According to r2SCAN meta-GGA, silver tin telluride (AgSnTe2) [Pmmn] has an Ag d-band centre (occupied states only) of -4.15 eV.